First-principles data

- FeLiF$_6$ in R-3: PET-OMat-S (machine-learned potential) lowest optical phonon at the zone centre (negative if imaginary) 92.15 cm⁻¹
- InB$_3$N$_4$ in Cm, (001)-plane biaxial strain: -1%: HSE06 calculated smallest direct gap 1.714 eV
- AgScO$_2$ in P6$_3$/mmc, (0001)-plane biaxial strain: +1%: PBEsol strain normal to the (0001) plane -0.508 %
- ordered Mo$_{0.5}$W$_{1.5}$O$_3$ in R3: HSE06 calculated band gap 0.00 eV
- ZnCdCa$_2$Se$_4$ in Amm2: r2SCAN+D4 (remark: without LO-TO splitting) highest zone-center phonon frequency 241 cm⁻¹
- BaPdP in P63/mmc, on the lattice of BaCuP: PBEsol (remark: doubtful) resistivity times mean free path, ρλ (along c) 60.49 10⁻¹⁶ Ω m²
- PbBaSSe in R3m: PET-OMAD-S (machine-learned potential) formation energy -1.29 eV per atom
- AuCaSrSb in F-43m, uniaxial [100] strain of +1.5%: PBEsol volume 27.4 Å³ per atom
- Cu$_2$PtCa in R3m: PBEsol elastic Debye temperature 246.2 K
- InLu$_2$Se in R-3m, with the lattice vectors of Sc$_2$InSe: HSE06 density of states within about 0.2 eV of the Fermi level 0.336 states/eV per atom, mean Fermi velocity 6.629 10⁵ m/s
- PdAg in Pmmn: PBEsol electron-phonon coupling constant λ 0.158, electrons' mean free path at 300 K 23.55 nm
- AlGa$_2$P$_2$As in Cm: r2SCAN formation energy -0.56 eV per atom